{"formula": "amorphous InGaZnO4 of low density (4.75 g/cm³)", "case": "O atom (bonded to 1 In and 2 Ga; 2.24 Å from the defect) at an O vacancy holding one H (charge -1; as H on metal; the missing O was bonded to 1 In and 2 Ga; nearest metals Ga at 1.6 Å, Ga at 1.8 Å, In at 2.3 Å, Zn at 3.2 Å and Zn at 3.2 Å)", "xc": "LAK on r2SCAN geometries", "remark": "such values missed their lab check; a learned potential made the glass; metals trap two of the electrons, and in HSE06 such forms are almost never as stable as charge +1", "C_Q (e²qQ/h) of ¹⁷O [MHz]": 4.54}